Simulation summary

compound	space group	case	functional	result
mercury tin sulfide (HgSnS)	No. 11	-	Boltzmann transport at a constant relaxation time (r²SCAN's bands fitted to HSE06's, with spin-orbit coupling)	Seebeck coefficient with 10²⁰ holes per cm³ at 600 K from the bands alone 87 μV/K; ratio of the best axis's peak power factor with electrons at 600 K to the worst axis's at that doping 3.6; complexity factor with 10²⁰ electrons per cm³ at 600 K 3.4; complexity factor with 10²⁰ holes per cm³ at 600 K 7.4
HfTeS	No. 12	temperature: 600, bands: hse06, doping: 20	Boltzmann transport at a constant relaxation time (r²SCAN's bands fitted to HSE06's, with spin-orbit coupling)	Seebeck coefficient with 10²⁰ holes per cm³ at 600 K from the bands alone 37 μV/K; conductivity mass with 10²⁰ holes per cm³ at 600 K 0.38 mₑ; complexity factor with 10²⁰ holes per cm³ at 600 K 2.7
ZrTeS	No. 11	temperature: 600, bands: hse06, doping: 20	Boltzmann transport at a constant relaxation time (r²SCAN's bands fitted to HSE06's, with spin-orbit coupling)	Seebeck coefficient with 10²⁰ holes per cm³ at 600 K from the bands alone 104 μV/K; conductivity mass with 10²⁰ holes per cm³ at 600 K 0.29 mₑ; complexity factor with 10²⁰ holes per cm³ at 600 K 1.7; peak power factor with holes at 600 K for 10 fs 10.6 μW/(cm K²); peak power factor with holes at 600 K for 10 fs along the best axis 22.5 μW/(cm K²); ratio of the best axis's peak power factor with holes at 600 K to the worst axis's at that doping 58.3